DFT results

RuRhAl2 (Fm-3m)
functional: DFT-r2SCAN
magnetization M: 0.00 μB per atom

YCuTe2 (P63mc)
functional: DFT-HSE06
magnetization M: 0.00 μB per atom

TiTaH3 (Pmm2)
functional: DFT-r2SCAN
magnetization M: 0.00 μB per atom

NbV2 (Fd-3m)
functional: DFT-PBE
magnetization M: 0.00 μB per atom

elpasolite Cs2KBiF6
functional: DFT-HSE06
magnetization M: 0.00 μB per atom

NaLaPdO3 (C2/m)
functional: DFT-r2SCAN
magnetization M: 0.00 μB per atom

AlPS4 (P-42c)
functional: r²SCAN+D4
magnetization M: 0.00 μB per atom

Ca3Mg3Te2O12 (R3)
functional: DFT-r2SCAN
magnetization M: 0.00 μB per atom

MoRe (Pm-3m)
functional: DFT-r2SCAN
magnetization M: 0.00 μB per atom

LaSiH (Cmcm)
functional: DFT-r2SCAN
magnetization M: 0.00 μB per atom

ordered BaIn1.5Ga0.5 (Cm)
functional: DFT-r2SCAN
magnetization M: 0.00 μB per atom

RbBCl4 (I41/a)
functional: r²SCAN+rVV10
magnetization M: 0.00 μB per atom

AgGaSiSe4 (I-4)
functional: r²SCAN+rVV10
magnetization M: 0.00 μB per atom

Zn4AsTe2Br (I-4)
functional: r²SCAN+rVV10
magnetization M: 0.00 μB per atom

Zn3GaRhO6 (R3m)
functional: DFT-r2SCAN
magnetization M: 0.00 μB per atom

LaCuH6 (R-3m)
functional: DFT-r2SCAN
magnetization M: 0.00 μB per atom

CoRu2Ga3Ge2 (P-1)
functional: DFT-r2SCAN
magnetization M: 0.00 μB per atom

TlY2Te6 (I4/mmm)
functional: vdW-DF-cx
magnetization M: 0.00 μB per atom

ZrNiAl (P-62m)
functional: DFT-r2SCAN
magnetization M: 0.00 μB per atom

Sm3TaO7 (Amm2)
functional: DFT-PBEsol
remark: 4f moments left out
magnetization M: 0.00 μB per atom

Ba3HfS5 (I4/mcm)
functional: r²SCAN+rVV10
magnetization M: 0.00 μB per atom

CsAuSe (P63/mmc)
functional: r²SCAN+rVV10
magnetization M: 0.00 μB per atom

La2Te (P4/nmm)
functional: r²SCAN+rVV10
magnetization M: 0.00 μB per atom

LaIn3O6 (R-3)
functional: DFT-r2SCAN
magnetization M: 0.00 μB per atom

La4Ac2O6Te3 (I4/mmm)
functional: DFT-r2SCAN
magnetization M: 0.00 μB per atom

Hg3S2F2 (I213)
functional: DFT-r2SCAN
magnetization M: 0.00 μB per atom

CoMnO3 (R-3)
functional: r²SCAN+U
magnetization M: 0.00 μB per atom
measured: saturation moment per atom = 0.144 μB (ilmenite, extrapolated to 0 K and infinite field)

V7Pt (Im-3m)
functional: DFT-r2SCAN
magnetization M: 0.00 μB per atom

Cs6Tl4Ca5Cl20 (Imm2)
functional: r²SCAN+rVV10
magnetization M: 0.00 μB per atom

RbVF6 (R-3)
functional: r²SCAN+rVV10
magnetization M: 0.00 μB per atom

CaPb (P4/mmm)
functional: DFT-r2SCAN
magnetization M: 0.00 μB per atom

Ti2Ga3 (P4/m)
functional: DFT-r2SCAN
magnetization M: 0.00 μB per atom